First-principles data

PET-OMat-S (machine-learned potential) gives a gallium atom occupying a platinum lattice site in L12 Pt3Cr (No. 221) (1 out of 24) a substitution energy E_sub of -0.8 eV.

N12 predicts that a chlorine atom occupying a selenium lattice site in ZnHgSe2 (No. 115) (1 out of 16) (remark: doubtful: it includes the strain energy of another functional's geometry) has a substitution energy E_sub of 0.1 eV.

PET-MAD-S 1.6 (machine-learned potential) gives a niobium atom occupying a molybdenum lattice site in Al12Mo (No. 204) (1 out of 4) a substitution energy E_sub of 0.4 eV.

PBEsol predicts that an aluminum atom occupying a vanadium lattice site in tetragonal IrV (1 out of 16) has a substitution energy E_sub of -0.5 eV.

PBEsol gives an indium atom occupying a magnesium lattice site in Sc2La5Mg (No. 107) (1 out of 4) a substitution energy E_sub of -0.9 eV.

LDA predicts that Na substituting for K in K2P2O5F2 (C2/c) (1 in 8) (remark: doubtful: it includes the strain energy of another functional's geometry) has a substitution energy E_sub of 0.4 eV.

PBEsol predicts that an aluminum atom occupying a zinc lattice site in ZnLiKO2 (No. 12) (1 out of 6) has a substitution energy E_sub of -2.1 eV.

TM predicts that a cadmium atom occupying an arsenic lattice site in Cu3AsS4 (No. 121) (1 out of 4) (remark: doubtful: it includes the strain energy of another functional's geometry) has a substitution energy E_sub of -0.1 eV.